{"compound": "single Zn dopant replacing a host atom 2.2 Å under the Nb(110) surface", "method": "r2SCAN+rVV10 on rescaled rev-vdW-DF2 geometries", "remark": "the same calculation in rev-vdW-DF2 missed its lab check on pure metals", "substitutional energy of Zn at the Nb site (μ_Zn and μ_Nb from the pure solids) [eV]": 0.30, "seg. energy (ref. like site at depth 4.6 Å, negative favors this site) [eV]": 0.34}
{"compound": "alpha-quartz SiO2", "space_group": "P3221, no. 154", "system": "F replacing O complexed with P replacing Si, in its lowest form at each charge", "method": "DD-r2SCAN", "remark": "not checked against measurements", "lowest of the three principal elastic dipole components, charge -2, Fermi level pinned to the VBM (positive = lattice dilation) [eV]": -5.0, "intermediate principal value of the force dipole tensor (elastic dipole, positive for dilation of the crystal) in the -2 charge state, EF at the valence band top [eV]": 0.2, "most positive principal value of the elastic dipole tensor for charge state -2, Fermi level pinned at the VBM (positive for an expansive defect) [eV]": 7.9}
{"compound": "hydroxylated α-Al2O3(1-102) surface with 4.1 terminal and 4.1 bridging OH groups per nm²", "system": "surface Al atom (bonded to 6 O; 3.1 Å below the surface's top heavy atom; one of 10 alike)", "method": "r2SCAN+rVV10", "length of the shortest aluminum–oxygen bond [Å]": 1.88, "longest Al–O bond length [Å]": 1.97}
{"compound": "SiCH3 adsorbed on the Co/Si-terminated CoSi(100) surface", "method": "rev-vdW-DF2", "minimum bond length from adsorbed-species silicon to surface cobalt [Å]": 2.22, "nearest-neighbour distance from adsorbate Si to surface Si [Å]": 2.37, "internal C-H bond length of the adsorbate [Å]": 1.10, "internal C-Si bond length of the adsorbate [Å]": 1.88}
{"compound": "monoclinic InGaZnO4", "space_group": "P2/m, no. 10", "system": "Ga vacancy, with its cations ordered, net spin 1 μB at charge 0 and 0 μB at charge -1", "method": "DD-r2SCAN", "remark": "one charge is never the lowest (negative U); the same atoms are lower as another defect", "(1-/0) level relative to the valence band maximum [eV]": 2.45, "(1-/0) level's depth below the conduction band minimum [eV]": 1.63}
{"compound": "bare buckled-dimer Si(100), p(2×2) cell, following HCl adsorption to 0.8 × 10¹⁴ molecules cm⁻²", "system": "1.18 nm² cell", "method": "RPBE//r2SCAN+rVV10", "remark": "r2SCAN+rVV10 missed its lab check on level shifts", "change in vacuum level on surface modification, aligned to the potential in the slab interior [eV]": 0.09}
{"compound": "AlMe2Cl adsorbed on chlorinated rutile TiO2(110), with 2.6 terminal Cl and 2.6 bridging Cl per nm²", "system": "coverage 0.87 per nm², intact", "method": "r2SCAN+rVV10", "remark": "at best metastable, as a reacted form is lower in r2SCAN+rVV10", "net Bader charge of the adsorbate [e]": 0.20, "E_vac(after adsorption) − E_vac(before adsorption) [eV]": 0.11}
{"compound": "wet-etch step in which liquid water breaks the Si-C bond of Si(OH)3-CH(SiH3)2 (cluster model for SiC or SiCO)", "system": "3 further explicit waters, in pure water, associative path", "method": "ωB97M-V/SMD//B3LYP-D4", "remark": "this method missed its lab check", "activation free energy at 25 °C (largest rise from the reactants or any earlier minimum) [kJ mol⁻¹]": 152.9, "log10 of the Eyring rate constant per bond (s⁻¹) in pure water at 25 °C": -14.0}